Simulation summary

With PBEsol (partly with r²SCAN force constants) + T-matrix and Boltzmann transport, we obtain for a Ta-on-Al substitution in zincblende AlAs (#216) (1×10²⁰ cm⁻³ of defects in the +2 charge state, neglecting phonon-carrier scattering) (remark: the same calculation in r2SCAN missed its lab check on dopants that give free carriers; the defect's scattering is probably a little low; from a small supercell, whose images affect the defect strongly) a 300 K lattice thermal conductivity with phonon MFPs boundary-limited to 20 nm of 5.29 W/(m·K), a 300 K lattice thermal conductivity with phonon MFPs boundary-limited to 100 nm of 9.33 W/(m·K) and a 300 K lattice thermal conductivity with phonon MFPs boundary-limited to 1000 nm of 14.2 W/(m·K).

With LAK on r²SCAN geometries, we obtain for SiGe (F-43m) with Be on 3.12% of the Si sites (7.3×10²⁰ cm⁻³) (ordered alloy, periodic array of neutral dopants, at the undoped r2SCAN lattice, no spin-orbit coupling) (remark: not checked against measurements) a band velocity renormalization v/v_undoped at the Fermi surface (corrected for Brillouin-zone folding) of 0.98, a fraction of spectral weight remaining in the unfolded band at the Fermi surface (FS) of 80 %, a Be-derived fraction of the band at the Fermi level EF of 5.3 % and a host band weight on the substitution site before doping (at the Fermi surface) of 1.3 %.